CdZn2S3 (I-4m2, no. 119) by evGW0@r²SCAN -> calculated direct band gap 3.044 eV
RbVSe2 (I-4m2, no. 119) by hybrid DFT (HSE06) -> net spin moment 0.50 Bohr magnetons per atom
ZnSiSb2 (Pna2_1, no. 33) by PET-MAD-S 1.6 (machine-learned potential) -> enthalpy of formation -0.02 eV/atom
FePt2Ni (P4/mmm, no. 123), under biaxial strain of +1% in the (001) plane by r²SCAN+SOC -> net spin moment 1.28 Bohr magnetons per atom
In3AlPAs3 (P3m1, no. 156) by optB86b-vdW (remark: doubtful: the gap is so narrow that the bands may be crossed or inverted) -> calculated electronic band gap 0.12 eV
Mn2CoGa (F-43m), +2.4% biaxial strain in the (001) plane by rSCAN -> volume 12.8 Å³/atom
Al2SiSe (I-42d, no. 122) by hybrid DFT (HSE06) -> calculated electronic band gap 1.80 eV
HfTiZnGa (I-4m2, no. 119) by DFT-PBEsol -> wavenumber of the lowest-lying optical phonon at the Brillouin zone centre (negative if imaginary) 155.5 cm⁻¹
SrBaNBr (R-3m) by DFT-PBEsol -> B_0 46 GPa
Ti2Ta2N3 (I4/mmm, no. 139) by hybrid DFT (HSE06) -> electronic DOS in a window of about ±0.2 eV centered on the Fermi energy 0.384 states/eV per atom, shear modulus (VRH average) 166.1 GPa, VRH-averaged elastic modulus E 421.1 GPa, elastic constant C11 569.8 GPa, elastic constant C12 143.3 GPa, elastic constant C13 163.1 GPa
In4Al2AsPSb4 (C2), at 3 GPa by DFT-PBEsol -> calculated electronic band gap 0.26 eV
L12 Pt3Ag, uniaxially strained by -0.8% along [001] by hybrid DFT (HSE06) (remark: doubtful) -> electronic DOS in a window of about ±0.2 eV centered on the Fermi energy 0.640 states/eV per atom